Relaxed structures from a DFT study of these cases:
- a Ge dangling bond (backed by three Si) with N in place of the Ge near the interface of SiO2 on relaxed Si0.75Ge0.25(001)
- a Ge dangling bond (backed by three Si) near the interface of SiO2 on relaxed Si0.75Ge0.25(001)

They can include metastable forms and reference structures, such as a clean host or a free molecule. Learned potentials proposed many of the starting structures, and made any amorphous part.

A periodic cell (Ge23H3NO72Si112), relaxed in r2SCAN:
211
Lattice="10.9898 0 0 0 10.9898 0 0.0872 0.6446 30.3031" pbc="T T T"
O 10.573 5.103 0.205
O 10.955 0.327 0.334
O 3.482 10.947 0.35
O 5.261 9.128 0.379
Ge 6.569 1.233 0.527
Si 4.524 4.818 0.626
Si 6.489 6.291 0.738
N 1.293 7.014 0.787
Si 9.926 10.117 0.771
Si 0.969 1.514 0.851
Si 9.383 4.276 0.924
Si 2.507 5.94 1.673
Si 5.692 8.256 1.706
Si 2.736 0.357 1.792
Si 0.263 8.242 1.751
Si 5.472 2.961 1.885
Si 8.195 0.161 2.006
Si 10.757 2.909 2.183
Si 8.124 5.639 2.26
Si 4.046 7.127 3.111
Si 1.542 9.707 3.138
Si 4.115 1.604 3.242
Si 1.358 4.369 3.173
Si 9.674 7.117 3.243
Si 6.891 9.668 3.243
Si 6.832 4.135 3.438
Si 9.476 1.488 3.468
Ge 5.473 0.12 4.584
Si 2.732 2.982 4.572
Ge 5.37 5.634 4.581
Ge 10.974 5.667 4.641
Si 2.82 8.438 4.638
Si 8.308 8.428 4.647
Ge 0.022 11.026 4.58
Si 8.209 2.875 4.839
Ge 1.388 1.542 5.968
Si 4.054 4.279 6.05
Ge 6.872 7.021 5.977
Ge 1.404 7.067 6.032
Si 4.13 9.779 6.048
Ge 6.829 1.472 6.123
Si 9.618 4.286 6.083
Si 9.636 9.743 6.075
Si 2.768 0.167 7.397
Si 5.448 2.919 7.428
Si 10.997 2.902 7.402
Si 8.238 5.649 7.415
Si 2.743 5.657 7.431
Si 5.51 8.419 7.392
Si 10.999 8.406 7.449
Si 8.283 11.116 7.45
Si 9.634 1.545 8.779
Si 4.099 1.55 8.785
Si 1.389 4.256 8.766
Si 6.884 4.26 8.769
Si 9.596 7.036 8.777
Si 4.129 7.051 8.753
Si 6.898 9.749 8.774
Si 1.413 9.777 8.778
Si 8.286 2.922 10.14
Ge 10.966 5.614 10.14
Ge 5.49 5.65 10.139
Si 2.795 8.419 10.146
Si 8.253 8.416 10.147
Ge 5.511 11.15 10.148
Si 2.772 2.934 10.15
Ge 11.017 11.151 10.172
Si 4.122 4.277 11.544
Ge 1.409 7.008 11.532
Si 9.609 9.76 11.523
Ge 1.436 1.582 11.596
Ge 6.928 1.57 11.574
Si 9.616 4.251 11.574
Ge 6.888 7.049 11.565
Si 4.151 9.766 11.551
Si 5.533 2.993 12.925
Si 2.766 5.599 12.947
Si 8.267 5.644 12.92
Si 10.96 8.38 12.856
Si 8.315 11.139 12.935
Si 2.849 11.159 12.931
Si 11.019 2.955 12.982
Si 5.49 8.416 12.96
Si 1.367 9.757 14.121
Si 4.253 1.582 14.279
Si 9.65 1.571 14.3
Si 6.865 4.388 14.332
Si 4.065 7.033 14.284
Si 9.647 6.98 14.266
Si 6.964 9.738 14.275
Si 1.431 4.263 14.404
Si 8.286 3 15.598
Si 2.634 8.4 15.556
Si 8.35 8.385 15.642
Ge 0.076 11.125 15.615
Si 2.822 2.82 15.719
Ge 5.69 11.175 15.659
Ge 0.062 5.726 15.789
Ge 5.467 5.81 15.763
Ge 3.754 10.128 16.682
Si 2.016 0.809 16.819
Si 10.127 9.35 16.873
Si 7.139 1.586 17.02
Si 4.207 4.228 17.045
Si 0.876 7.688 16.988
Ge 9.751 4.123 17.134
Si 6.896 7.253 17.119
H 10.76 3.059 17.585
O 8.374 0.997 17.961
O 7.536 6.112 18.081
H 3.937 9.722 18.136
O 3.289 5.062 18.168
O 6.343 8.398 18.175
Si 5.471 2.628 18.253
O 9.768 9.812 18.426
O 1.856 0.661 18.487
O 4.364 1.464 18.608
O 1.109 7.552 18.639
Si 8.729 5.386 18.888
Si 8.863 10.966 19.117
O 0.881 5.05 19.284
Si 2.942 1.475 19.381
O 2.289 2.931 19.376
Si 2.388 4.508 19.399
O 9.76 6.531 19.428
O 5.988 3.16 19.698
Si 0.369 6.537 19.667
Si 6.492 9.051 19.653
O 7.506 10.302 19.702
O 8.059 4.687 20.192
O 5.038 9.567 20.183
O 9.708 0.75 20.284
Si 6.612 4.21 20.738
O 7.031 7.965 20.745
O 2.997 4.901 20.834
O 3.237 1.029 20.893
O 5.563 5.434 20.887
O 3.775 7.378 20.868
O 0.747 6.777 21.214
Si 4.111 5.893 21.411
Si 4.22 8.841 21.389
Si 10.334 11.398 21.751
O 0.947 0.545 21.905
O 2.921 9.659 21.871
O 10.021 9.831 21.955
O 6.823 3.457 22.139
Si 2.518 11.22 22.093
Si 6.792 8.012 22.354
O 5.297 8.613 22.603
Si 0.412 6.609 22.784
O 9.658 1.303 22.918
O 4.028 5.862 23.02
O 7.01 6.54 22.962
O 10.079 7.483 23.033
O 7.847 8.98 23.088
Si 9.454 8.943 23.16
O 10.939 5.151 23.329
O 3.066 0.654 23.55
O 1.734 7.026 23.634
Si 6.437 3.133 23.668
O 5.076 2.287 23.752
Si 3.09 6.368 24.243
O 7.602 2.227 24.289
Si 9.167 1.891 24.352
O 6.286 4.529 24.478
Si 7.122 5.915 24.454
Si 3.996 1.452 24.607
O 9.902 9.456 24.591
O 9.987 3.222 24.744
Si 10.114 4.828 24.698
O 8.665 5.552 24.75
O 3.889 7.466 25.117
O 2.775 5.09 25.166
O 3.054 2.493 25.404
O 9.335 0.818 25.548
O 6.496 7.011 25.48
O 4.727 11.497 25.711
Si 10.077 10.41 25.839
O 10.94 5.367 25.988
O 0.671 10.67 26.011
Si 3.188 3.903 26.168
Si 5.124 7.584 26.165
O 5.227 9.119 26.66
O 4.663 4.103 26.797
Si 4.525 10.539 27.013
O 9.509 9.639 27.155
O 2.937 10.383 27.253
O 2.231 3.906 27.449
Si 1.443 10.923 27.407
O 4.846 6.656 27.462
Si 10.729 5.333 27.595
O 1.273 1.492 27.752
Si 5.199 5.139 27.914
O 9.221 5.866 27.889
O 6.793 4.863 27.969
O 10.803 3.782 28.115
Si 1.224 2.997 28.302
O 0.843 6.298 28.363
O 5.095 11.144 28.419
O 0.708 10.035 28.543
Si 10.162 9.506 28.628
Si 7.967 5.536 28.847
O 10.269 8.066 29.34
O 4.512 4.923 29.364
O 7.329 6.875 29.543
H 7.352 2.396 29.58
O 9.273 10.378 29.654
Si 0.397 6.983 29.798
O 1.64 2.975 29.858
O 8.448 4.49 30.006
Si 5.053 11.242 30.058

A periodic cell (Ge23H3NO72Si112, charge -1, net moment 1 μB), relaxed in r2SCAN:
211
Lattice="10.9898 0 0 0 10.9898 0 0.0872 0.6446 30.3031" pbc="T T T"
O 10.656 5.118 0.146
O 10.852 0.387 0.316
N 1.819 6.689 0.378
O 5.278 9.134 0.385
O 3.462 10.928 0.363
Ge 6.529 1.251 0.534
Si 4.644 4.74 0.644
Si 6.536 6.286 0.717
Si 0.916 1.529 0.832
Si 9.806 10.204 0.798
Si 9.471 4.337 0.891
Si 2.683 5.824 1.521
Si 5.696 8.241 1.705
Si 2.69 0.375 1.781
Si 5.516 2.948 1.923
Si 10.976 8.509 1.944
Si 8.122 0.223 2.018
Si 10.774 2.948 2.198
Si 8.169 5.663 2.243
Si 1.414 4.397 3.135
Si 4.043 7.1 3.08
Si 4.084 1.621 3.239
Si 6.871 9.677 3.247
Si 1.488 9.788 3.192
Si 9.609 7.162 3.327
Si 6.872 4.167 3.444
Si 9.466 1.528 3.463
Ge 0.012 0.114 4.63
Ge 5.442 0.129 4.58
Si 2.716 3.006 4.585
Ge 5.382 5.662 4.575
Ge 11.001 5.69 4.612
Si 2.809 8.444 4.599
Si 8.252 8.459 4.713
Si 8.22 2.908 4.857
Ge 1.378 1.597 6.016
Si 4.062 4.301 6.043
Ge 6.834 7.042 6.021
Ge 1.404 7.091 6.026
Si 4.098 9.787 6.041
Ge 6.817 1.492 6.111
Si 9.634 4.327 6.081
Si 9.625 9.781 6.092
Si 2.754 0.184 7.405
Si 5.442 2.938 7.428
Si 10.989 2.952 7.432
Si 2.742 5.679 7.427
Si 8.237 5.675 7.422
Si 5.471 8.443 7.414
Si 10.993 8.428 7.448
Si 8.265 11.145 7.461
Si 4.092 1.568 8.787
Si 9.62 1.575 8.788
Si 1.387 4.294 8.784
Si 6.881 4.277 8.77
Si 4.107 7.071 8.771
Si 9.592 7.061 8.784
Si 1.402 9.795 8.787
Si 6.879 9.773 8.781
Ge 5.481 5.666 10.141
Si 8.273 2.942 10.153
Si 2.765 2.953 10.156
Ge 10.96 5.644 10.155
Si 2.776 8.437 10.165
Si 8.24 8.437 10.15
Ge 5.498 11.17 10.16
Ge 11.002 11.171 10.175
Si 9.595 9.779 11.528
Ge 1.425 1.6 11.599
Ge 6.916 1.588 11.586
Si 4.115 4.293 11.551
Si 9.608 4.271 11.582
Ge 1.396 7.03 11.555
Ge 6.878 7.064 11.569
Si 4.14 9.784 11.561
Si 5.521 3.008 12.937
Si 8.255 5.657 12.928
Si 10.943 8.4 12.869
Si 2.835 11.176 12.939
Si 8.302 11.155 12.944
Si 11.008 2.97 12.989
Si 2.757 5.613 12.957
Si 5.478 8.427 12.966
Si 1.354 9.774 14.13
Si 4.24 1.596 14.29
Si 9.64 1.584 14.308
Si 6.854 4.399 14.342
Si 4.055 7.045 14.293
Si 9.633 6.993 14.273
Si 6.952 9.747 14.28
Si 1.422 4.275 14.412
Si 8.273 3.007 15.61
Si 2.622 8.413 15.561
Si 8.334 8.393 15.648
Ge 0.063 11.139 15.627
Si 2.809 2.831 15.733
Ge 5.678 11.182 15.665
Ge 0.05 5.737 15.793
Ge 5.452 5.816 15.774
Ge 3.74 10.141 16.691
Si 2.002 0.82 16.832
Si 10.113 9.356 16.874
Si 7.129 1.585 17.029
Si 0.865 7.698 16.99
Ge 9.739 4.136 17.14
Si 4.197 4.233 17.061
Si 6.882 7.258 17.124
H 10.748 3.074 17.596
O 8.363 1.001 17.98
O 7.525 6.124 18.094
H 3.924 9.735 18.144
O 3.281 5.059 18.193
O 6.32 8.402 18.178
Si 5.462 2.626 18.26
O 9.75 9.806 18.43
O 1.84 0.668 18.5
O 4.345 1.475 18.63
O 1.1 7.563 18.642
Si 8.721 5.397 18.895
Si 8.849 10.958 19.126
O 0.87 5.064 19.298
Si 2.922 1.479 19.401
O 2.266 2.934 19.404
Si 2.373 4.511 19.42
O 9.751 6.544 19.433
O 6.007 3.142 19.7
Si 0.359 6.553 19.674
Si 6.473 9.049 19.657
O 7.49 10.297 19.707
O 8.057 4.694 20.201
O 5.022 9.572 20.189
O 9.7 0.717 20.304
Si 6.618 4.194 20.746
O 7.011 7.959 20.745
O 3.213 1.022 20.91
O 2.978 4.904 20.855
O 5.552 5.401 20.89
O 3.787 7.369 20.864
O 0.737 6.808 21.217
Si 4.11 5.886 21.42
Si 4.211 8.835 21.394
Si 10.32 11.349 21.771
O 0.93 0.527 21.93
O 2.904 9.643 21.87
O 10.035 9.776 21.966
O 6.842 3.427 22.137
Si 2.503 11.203 22.111
Si 6.78 8.003 22.357
O 5.29 8.62 22.607
Si 0.405 6.583 22.784
O 9.61 1.221 22.937
O 6.981 6.523 22.948
O 4.037 5.87 23.026
O 10.076 7.45 23.077
O 7.846 8.957 23.09
Si 9.453 8.913 23.188
O 10.915 5.104 23.253
O 3.06 0.622 23.567
O 1.726 6.977 23.644
O 5.078 2.235 23.716
Si 6.43 3.098 23.662
O 7.587 2.201 24.311
Si 3.093 6.345 24.259
Si 9.147 1.835 24.37
O 6.242 4.5 24.449
Si 7.094 5.877 24.433
Si 4.013 1.417 24.612
Si 10.093 4.774 24.627
O 9.876 9.44 24.617
O 9.991 3.167 24.688
O 8.632 5.474 24.68
O 3.883 7.446 25.137
O 2.805 5.051 25.16
O 3.093 2.472 25.409
O 6.487 6.975 25.467
O 9.317 0.783 25.582
O 4.762 11.465 25.703
O 10.919 5.334 25.891
Si 10.08 10.379 25.88
O 0.674 10.661 25.999
Si 3.228 3.881 26.181
Si 5.127 7.551 26.183
O 5.244 9.09 26.667
O 4.709 4.075 26.792
Si 4.536 10.511 27.013
O 9.568 9.6 27.203
O 2.945 10.356 27.198
Si 1.466 10.935 27.385
O 2.278 3.905 27.459
Si 10.723 5.303 27.505
O 4.865 6.617 27.471
O 1.347 1.513 27.68
O 9.229 5.856 27.822
Si 5.24 5.101 27.927
O 10.796 3.739 28
O 6.837 4.854 27.963
O 0.873 6.214 28.208
Si 1.228 3 28.264
O 5.076 11.128 28.423
O 0.739 10.133 28.571
Si 10.25 9.47 28.681
Si 8.011 5.546 28.83
O 10.497 8.032 29.317
O 4.583 4.849 29.376
O 7.38 6.893 29.517
H 7.331 2.433 29.607
Si 0.64 6.9 29.705
O 9.277 10.284 29.686
O 1.585 2.977 29.83
O 8.509 4.52 29.999
Si 5.033 11.236 30.068

A periodic cell (Ge23H3NO72Si112), relaxed in HSE06:
211
Lattice="10.9898 0 0 0 10.9898 0 0.0872 0.6446 30.3031" pbc="T T T"
O 10.547 5.119 0.23
O 10.952 0.301 0.381
O 5.269 9.115 0.391
O 3.491 10.927 0.382
Ge 6.569 1.221 0.538
Si 4.514 4.823 0.659
Si 6.484 6.283 0.779
N 1.284 7.006 0.81
Si 9.921 10.097 0.811
Si 0.968 1.496 0.854
Si 9.372 4.276 0.948
Si 2.497 5.941 1.697
Si 5.686 8.254 1.726
Si 2.734 0.351 1.808
Si 0.26 8.226 1.776
Si 5.468 2.952 1.893
Si 8.19 0.154 2.028
Si 10.762 2.904 2.183
Si 8.12 5.63 2.292
Si 4.036 7.131 3.123
Si 1.354 4.363 3.185
Si 1.539 9.702 3.151
Si 4.11 1.603 3.253
Si 9.67 7.11 3.264
Si 6.888 9.662 3.26
Si 9.476 1.489 3.474
Si 6.823 4.122 3.452
Ge 5.468 0.116 4.593
Si 2.729 2.981 4.581
Ge 5.361 5.63 4.583
Ge 0.017 11.02 4.585
Ge 10.969 5.658 4.655
Si 2.817 8.438 4.652
Si 8.305 8.424 4.661
Si 8.207 2.87 4.848
Ge 1.384 1.537 5.973
Ge 6.867 7.013 5.981
Ge 1.401 7.062 6.041
Ge 6.827 1.465 6.131
Si 4.05 4.277 6.057
Si 9.613 4.279 6.093
Si 9.634 9.74 6.083
Si 4.127 9.777 6.059
Si 2.765 0.164 7.403
Si 5.445 2.917 7.43
Si 10.994 2.896 7.406
Si 8.235 5.644 7.42
Si 2.741 5.653 7.438
Si 5.507 8.414 7.395
Si 10.995 8.404 7.454
Si 8.282 11.11 7.457
Si 4.096 1.549 8.786
Si 9.632 1.541 8.781
Si 1.387 4.25 8.767
Si 6.882 4.255 8.77
Si 4.127 7.049 8.754
Si 9.592 7.033 8.778
Si 6.896 9.742 8.774
Si 1.412 9.773 8.779
Si 2.77 2.93 10.15
Si 8.284 2.918 10.137
Ge 5.488 5.647 10.137
Ge 10.964 5.61 10.136
Si 2.794 8.416 10.145
Si 8.25 8.411 10.147
Ge 5.51 11.145 10.144
Ge 11.017 11.148 10.172
Si 4.12 4.273 11.54
Ge 1.409 7.005 11.529
Si 4.149 9.763 11.547
Si 9.608 9.755 11.517
Ge 1.436 1.578 11.597
Ge 6.927 1.566 11.569
Si 9.613 4.247 11.569
Ge 6.885 7.045 11.566
Si 10.958 8.377 12.85
Si 5.532 2.99 12.916
Si 2.766 5.596 12.941
Si 8.267 5.637 12.915
Si 8.316 11.134 12.925
Si 2.85 11.153 12.929
Si 11.016 2.955 12.975
Si 5.485 8.415 12.956
Si 1.367 9.751 14.113
Si 4.254 1.579 14.269
Si 9.648 1.567 14.287
Si 6.865 4.379 14.322
Si 4.059 7.033 14.277
Si 9.646 6.979 14.255
Si 6.966 9.735 14.262
Si 1.428 4.263 14.392
Si 2.626 8.396 15.55
Si 8.287 2.991 15.588
Si 8.351 8.385 15.626
Ge 0.08 11.126 15.597
Ge 5.696 11.176 15.645
Si 2.822 2.82 15.698
Ge 5.468 5.805 15.746
Ge 0.057 5.725 15.776
Ge 3.755 10.131 16.661
Si 2.023 0.813 16.798
Si 10.127 9.353 16.855
Si 7.14 1.585 17.016
Si 4.203 4.225 17.024
Si 0.866 7.685 16.982
Ge 9.759 4.112 17.118
Si 6.902 7.245 17.1
H 10.77 3.046 17.564
O 8.358 1.002 17.978
O 7.557 6.105 18.045
O 3.291 5.054 18.15
H 3.94 9.727 18.116
Si 5.465 2.632 18.23
O 6.343 8.379 18.161
O 9.765 9.821 18.401
O 1.861 0.674 18.463
O 4.362 1.464 18.572
O 1.087 7.541 18.632
Si 8.727 5.369 18.872
Si 8.859 10.957 19.114
O 0.888 5.042 19.266
Si 2.95 1.477 19.359
O 2.305 2.933 19.371
Si 2.397 4.508 19.384
O 9.757 6.502 19.429
Si 6.489 9.032 19.636
O 5.957 3.173 19.676
Si 0.363 6.518 19.661
O 7.511 10.274 19.688
O 8.038 4.672 20.164
O 5.038 9.554 20.16
O 9.704 0.719 20.293
Si 6.598 4.2 20.725
O 7.017 7.947 20.731
O 3 4.912 20.814
O 3.263 1.029 20.865
O 5.56 5.424 20.912
O 3.781 7.381 20.88
O 0.734 6.746 21.211
Si 4.106 5.894 21.417
Si 4.228 8.848 21.379
Si 10.361 11.423 21.757
O 0.975 0.584 21.869
O 2.937 9.677 21.861
O 10.082 9.869 22.041
O 6.821 3.43 22.112
Si 2.538 11.239 22.073
Si 6.794 8.024 22.338
O 5.306 8.634 22.589
Si 0.401 6.607 22.783
O 9.705 1.363 22.905
O 4.002 5.857 23.022
O 7.01 6.565 22.973
O 10.077 7.493 23.015
O 7.855 9.006 23.034
Si 9.453 8.947 23.181
O 10.921 5.162 23.351
O 3.075 0.674 23.533
Si 6.454 3.122 23.647
O 1.72 7.026 23.632
O 5.106 2.263 23.75
Si 3.071 6.367 24.246
Si 9.191 1.906 24.344
O 7.626 2.229 24.267
O 6.295 4.522 24.445
Si 7.112 5.918 24.452
Si 4.008 1.455 24.601
Si 10.099 4.844 24.72
O 9.817 9.382 24.66
O 9.984 3.239 24.774
O 8.651 5.564 24.76
O 3.874 7.46 25.122
O 2.756 5.096 25.176
O 3.083 2.514 25.387
O 9.353 0.81 25.516
O 6.47 6.997 25.483
O 4.71 11.497 25.718
Si 10.048 10.39 25.854
O 10.912 5.387 26.014
O 0.649 10.612 26.005
Si 3.183 3.912 26.172
Si 5.107 7.584 26.168
O 5.208 9.122 26.651
O 4.645 4.135 26.819
Si 4.506 10.537 27.017
O 9.475 9.68 27.197
O 2.919 10.388 27.25
O 2.215 3.882 27.441
Si 1.419 10.911 27.392
O 4.84 6.676 27.478
Si 10.709 5.333 27.619
O 1.228 1.484 27.699
Si 5.181 5.162 27.942
O 9.203 5.858 27.926
O 6.769 4.87 28.011
O 10.791 3.779 28.119
Si 1.201 2.976 28.284
O 0.827 6.288 28.391
O 5.074 11.125 28.43
O 0.694 10.05 28.551
Si 10.152 9.521 28.654
Si 7.95 5.533 28.884
O 10.275 8.077 29.349
O 4.49 4.96 29.39
H 7.358 2.386 29.594
O 7.32 6.868 29.586
O 9.267 10.37 29.697
O 1.622 2.921 29.836
Si 0.384 6.984 29.819
O 8.434 4.484 30.037
Si 5.051 11.224 30.07

A periodic cell (Ge23H3NO72Si112, charge -1, net moment 1 μB), relaxed in HSE06:
211
Lattice="10.9898 0 0 0 10.9898 0 0.0872 0.6446 30.3031" pbc="T T T"
O 10.625 5.149 0.173
O 10.845 0.362 0.362
N 1.802 6.688 0.412
O 5.291 9.12 0.396
O 3.474 10.905 0.393
Ge 6.53 1.239 0.543
Si 4.638 4.743 0.668
Si 0.918 1.506 0.828
Si 6.535 6.276 0.753
Si 9.801 10.182 0.837
Si 9.462 4.338 0.913
Si 2.674 5.824 1.544
Si 5.696 8.236 1.721
Si 2.689 0.365 1.793
Si 5.513 2.938 1.929
Si 8.117 0.218 2.039
Si 10.983 8.483 1.957
Si 10.787 2.942 2.191
Si 8.165 5.651 2.274
Si 1.415 4.391 3.145
Si 4.04 7.1 3.09
Si 4.08 1.617 3.248
Si 1.488 9.779 3.202
Si 9.607 7.155 3.347
Si 6.871 9.671 3.263
Si 9.471 1.531 3.464
Si 6.865 4.151 3.456
Ge 5.44 0.124 4.585
Ge 11.001 0.108 4.629
Si 2.717 3.002 4.593
Ge 5.378 5.656 4.577
Ge 11 5.68 4.621
Si 2.811 8.442 4.609
Si 8.251 8.455 4.726
Si 8.224 2.901 4.863
Ge 1.376 1.591 6.017
Si 4.061 4.297 6.048
Ge 6.832 7.034 6.024
Ge 1.404 7.085 6.031
Si 4.099 9.784 6.048
Ge 6.819 1.484 6.115
Si 9.634 4.32 6.088
Si 9.626 9.779 6.096
Si 2.754 0.181 7.407
Si 5.444 2.935 7.427
Si 10.989 2.946 7.434
Si 2.744 5.675 7.43
Si 8.239 5.67 7.423
Si 5.472 8.439 7.415
Si 10.994 8.426 7.45
Si 8.268 11.139 7.464
Si 4.093 1.565 8.784
Si 9.621 1.571 8.787
Si 1.389 4.287 8.782
Si 6.884 4.272 8.768
Si 4.107 7.069 8.77
Si 9.592 7.058 8.782
Si 1.405 9.791 8.785
Si 6.882 9.766 8.779
Si 8.276 2.94 10.148
Ge 10.962 5.641 10.149
Ge 5.484 5.663 10.136
Si 8.242 8.433 10.147
Si 2.768 2.949 10.152
Si 2.779 8.435 10.16
Ge 5.501 11.166 10.153
Ge 11.006 11.168 10.171
Si 4.118 4.29 11.544
Ge 1.399 7.027 11.548
Si 9.599 9.775 11.52
Ge 1.43 1.596 11.597
Ge 6.919 1.584 11.578
Si 9.61 4.267 11.574
Ge 6.879 7.06 11.566
Si 4.142 9.781 11.555
Si 5.524 3.006 12.925
Si 2.761 5.61 12.947
Si 8.259 5.652 12.92
Si 10.946 8.399 12.859
Si 2.841 11.171 12.934
Si 8.308 11.151 12.931
Si 11.011 2.97 12.979
Si 5.478 8.427 12.959
Si 1.358 9.769 14.119
Si 4.246 1.594 14.278
Si 9.642 1.582 14.292
Si 6.858 4.39 14.33
Si 4.055 7.045 14.283
Si 9.636 6.993 14.259
Si 6.958 9.746 14.264
Si 1.424 4.275 14.397
Si 8.279 3 15.597
Si 2.619 8.411 15.552
Si 8.339 8.394 15.629
Ge 0.07 11.141 15.606
Ge 5.687 11.184 15.65
Si 2.814 2.832 15.71
Ge 0.05 5.737 15.776
Ge 5.458 5.812 15.754
Ge 3.744 10.145 16.668
Si 2.011 0.826 16.808
Si 10.117 9.36 16.853
Si 7.135 1.585 17.023
Si 4.198 4.23 17.038
Si 0.859 7.696 16.98
Ge 9.753 4.125 17.121
Si 6.893 7.251 17.101
H 10.765 3.062 17.572
O 8.351 1.006 17.994
O 7.551 6.117 18.054
H 3.926 9.741 18.124
Si 5.46 2.629 18.235
O 3.288 5.051 18.174
O 6.324 8.384 18.158
O 9.753 9.817 18.403
O 1.848 0.683 18.474
O 4.346 1.474 18.588
O 1.081 7.553 18.63
Si 8.725 5.38 18.876
Si 8.85 10.95 19.122
O 0.883 5.056 19.282
Si 2.935 1.481 19.376
O 2.286 2.937 19.398
Si 2.387 4.511 19.405
O 9.752 6.514 19.433
Si 6.474 9.03 19.636
O 5.977 3.153 19.679
Si 0.358 6.537 19.666
O 7.499 10.268 19.69
O 8.041 4.676 20.166
O 5.026 9.557 20.161
O 9.698 0.688 20.311
Si 6.608 4.183 20.73
O 6.998 7.938 20.723
O 2.988 4.914 20.836
O 3.245 1.021 20.878
O 5.554 5.393 20.91
O 3.797 7.371 20.875
O 0.728 6.786 21.211
Si 4.112 5.886 21.425
Si 4.224 8.842 21.381
Si 10.354 11.374 21.774
O 0.964 0.566 21.89
O 2.926 9.661 21.858
O 10.104 9.811 22.041
O 6.847 3.403 22.109
Si 2.53 11.223 22.088
Si 6.787 8.012 22.334
O 5.306 8.639 22.589
Si 0.404 6.587 22.782
O 9.665 1.275 22.926
O 4.021 5.865 23.027
O 6.988 6.548 22.954
O 7.861 8.982 23.02
O 10.086 7.467 23.067
Si 9.457 8.921 23.202
O 10.911 5.12 23.273
O 3.077 0.645 23.546
Si 6.455 3.088 23.641
O 1.725 6.984 23.637
O 5.116 2.213 23.714
O 7.62 2.205 24.288
Si 3.084 6.347 24.26
Si 9.18 1.855 24.364
O 6.263 4.495 24.418
Si 7.094 5.883 24.428
Si 4.03 1.423 24.604
Si 10.091 4.796 24.647
O 9.998 3.191 24.713
O 8.631 5.493 24.686
O 9.78 9.387 24.675
O 3.878 7.442 25.138
O 2.792 5.061 25.167
O 3.126 2.496 25.386
O 6.472 6.964 25.466
O 9.349 0.789 25.56
O 4.748 11.466 25.709
O 10.902 5.36 25.917
Si 10.055 10.365 25.892
O 0.66 10.589 25.986
Si 3.229 3.892 26.18
Si 5.12 7.553 26.183
O 5.233 9.093 26.657
O 4.7 4.108 26.805
Si 4.522 10.509 27.015
O 9.537 9.642 27.239
O 2.932 10.357 27.195
O 2.271 3.883 27.449
Si 1.448 10.922 27.361
Si 10.713 5.303 27.529
O 4.869 6.636 27.483
O 1.306 1.509 27.598
Si 5.232 5.123 27.948
O 9.221 5.848 27.856
O 10.789 3.735 27.998
O 6.825 4.861 27.995
Si 1.211 2.974 28.235
O 0.867 6.197 28.242
O 5.059 11.11 28.433
O 0.725 10.166 28.574
Si 10.245 9.49 28.699
Si 8.004 5.542 28.863
O 10.517 8.048 29.307
O 4.574 4.878 29.395
H 7.338 2.423 29.618
O 7.377 6.883 29.556
Si 0.632 6.905 29.727
O 9.272 10.272 29.725
O 1.572 2.907 29.796
O 8.501 4.513 30.026
Si 5.034 11.217 30.078
